Computed values

Ta6PbSn (space group Pm-3, cubic) by WC -> DOS near EF (about ±0.2 eV) 1.139 states/eV per atom
alpha-GaPO4 (space group P3121), +1.5% biaxial strain in the (0001) plane by DFT (PBE) (remark: doubtful: the differences between the cells may be largely numerical noise or rounding) -> harmonic mean of the directional hole effective masses 5.629 m_e